Cd2Si2S3Te3 [C2/m]
functional: r2SCAN+rVV10
remark: doubtful
near-Fermi-level density of states (DOS, window half-width ≈ 0.2 eV): 0.282 states/eV per atom

Nb2ScLiO6 [P4/mmm]
functional: MS2
near-Fermi-level density of states (DOS, window half-width ≈ 0.2 eV): 0.511 states/eV per atom

Al3P2As [P-3m1]
functional: rSCAN
near-Fermi-level density of states (DOS, window half-width ≈ 0.2 eV): 0.254 states/eV per atom

Sn2S3Te [P3m1]
functional: r2SCAN+rVV10
near-Fermi-level density of states (DOS, window half-width ≈ 0.2 eV): 0.211 states/eV per atom

Zr2Se3Te [P3m1], using the W2Se3Te cell parameters
functional: r2SCAN+D3(BJ)
near-Fermi-level density of states (DOS, window half-width ≈ 0.2 eV): 0.603 states/eV per atom

CuMgPCl [Pmm2]
functional: LDA
near-Fermi-level density of states (DOS, window half-width ≈ 0.2 eV): 0.243 states/eV per atom
average band velocity magnitude at E_F: 4.943 10⁵ m/s

V2O2Se [I41md]
functional: WC
near-Fermi-level density of states (DOS, window half-width ≈ 0.2 eV): 0.804 states/eV per atom
DOS spin polarization near E_F: 35.19 %
largest single-site spin moment (m_max): 1.131 Bohr magnetons

Pd2FeMn [I-4m2]
functional: PBE
near-Fermi-level density of states (DOS, window half-width ≈ 0.2 eV): 0.660 states/eV per atom
average band velocity magnitude at E_F: 3.258 10⁵ m/s
DOS spin polarization near E_F: 44.21 %
largest single-site spin moment (m_max): 3.688 Bohr magnetons